First-principles data

glassy GeSbSe (atomic ratio Ge:Sb:Se = 14:33:53) was studied in r²SCAN+rVV10 (remark: a learned potential made the glass), where its harmonic specific heat at 100 K equals 0.202 J/g·K, its harmonic specific heat at 150 K equals 0.233 J/g·K, its harmonic specific heat at 200 K equals 0.248 J/g·K, its harmonic specific heat at 250 K equals 0.255 J/g·K, its harmonic specific heat at 300 K equals 0.260 J/g·K and its harmonic specific heat at 400 K equals 0.264 J/g·K.